First-principles data

| Crystal | Symmetry | Case | Functional | Remark | Relative energy of the site in a cubic-stacked layer 0.9 Å from the fault centre towards the anion-terminated face [eV] | E$_{seg}$ (hexagonal stacking, 1.6 Å from the fault midplane toward the cation face) [eV] | Site energy at 4.1 Å from the fault center toward the cation face (cubic stacking) [eV] |
|---|---|---|---|---|---|---|---|
| hexagonal SiC (silicon carbide) | P6$_3$mc, hexagonal | Ti_Si at a triple Shockley stacking fault (3SSF) of type (5,3) on (0001), polytype 4H, Zhdanov sequence running towards the Si face, q = 0, referenced to its cubic (k) site in the bulk | HSE06 on r²SCAN geometries (VASP) | not checked against measurements | 0.078 | 0.087 | 0.008 |